Compound	Space group	Theory	Result
Sc₂NiPdC	P4/mmm	r2SCAN meta-GGA	Vzz(C) -1.54 ×10²¹ V/m²; C-site field-gradient asymmetry parameter 0.00
TiCu₂Zn₃	P4/mmm	r2SCAN meta-GGA	formation enthalpy -0.17 eV per atom
CoMnRuO₆	P4₂nm	r2SCAN+U	resistivity × MFP, worst axis 331 ×10⁻¹⁶ Ω m²; transport spin polarization Pt -86 %
Cr4GaAl	P4/mmm	r2SCAN meta-GGA	logarithmic derivative of the magnetic moment with respect to volume 1.81; bulk modulus 104 GPa
ZnMnO₃	C2/m	r2SCAN+U	mean combined spin moment of each Mn atom and the polarization it induces 3 μ_B
AlPuF₆	Fm3̄m	r2SCAN+U	formation enthalpy -3.96 eV per atom
Zr₂AuB₂	Cmmm	r2SCAN meta-GGA	position of the reflectivity dip 570 nm; minimum reflectance of the dip 39 %
NH4Eu(SO4)2	P21/c	r2SCAN+rVV10	mean Bader basin volume V_Bader of N 14.4 Å3; mean Bader basin volume V_Bader of H 2.5 Å3; mean Bader basin volume V_Bader of Eu 14.5 Å3; mean Bader basin volume V_Bader of S 3.5 Å3; mean Bader basin volume V_Bader of O 14.8 Å3
Fe3Al2Si3	P-1	r2SCAN meta-GGA	mean net atomic charge of Fe from Bader analysis -1.33 e; mean net atomic charge of Al from Bader analysis 1.98 e; mean net atomic charge of Si from Bader analysis 0.01 e
La₄Te₂S₃	Cmce	r2SCAN+rVV10	interband imaginary permittivity ε″ at 3 eV 5.0; interband imaginary permittivity ε″ at 5 eV 8.9
ordered CaSe₀.₅S₀.₅	P4/mmm	r2SCAN meta-GGA	elastic constant C11 106 GPa; elastic constant C12 40.6 GPa; elastic constant C13 21.7 GPa; elastic constant C33 126 GPa; elastic constant C44 32.6 GPa; elastic constant C66 51.8 GPa
SrPd₂Al	R3̄m	r2SCAN meta-GGA	mean net atomic charge of Sr from Bader analysis 1.39 e; mean net atomic charge of Pd from Bader analysis -1.44 e; mean net atomic charge of Al from Bader analysis 1.48 e
PbVBr4	C2/m	r2SCAN+U+rVV10	net spin moment 0.50 μ_B/atom
Rh3Cu7	C2/m	r2SCAN meta-GGA	number of electrons in occupied 4d states per Rh atom 8.5; barycentre of the filled part of the Rh 4d band referenced to the Fermi energy -2.30 eV; number of electrons in occupied 3d states per Cu atom 9.7; barycentre of the filled part of the Cu 3d band referenced to the Fermi energy -2.67 eV
SrGa₃(BO₃)₄	R32	r2SCAN meta-GGA	elastic constant C11 317 GPa; elastic constant C12 186 GPa; elastic constant C13 103 GPa; elastic constant C33 193 GPa; elastic constant C44 53.0 GPa; elastic constant C14 14.7 GPa
Zn₂GaAl₂	C2/m	r2SCAN meta-GGA	number of electrons in occupied 3d states per Zn atom 9.9; barycentre of the filled part of the Zn 3d band referenced to the Fermi energy -7.95 eV; number of electrons in occupied 4s states per Ga atom 1.3; barycentre of the filled part of the Ga 4s band referenced to the Fermi energy -6.14 eV; number of electrons in occupied 4p states per Ga atom 2.5; barycentre of the filled part of the Ga 4p band referenced to the Fermi energy -4.02 eV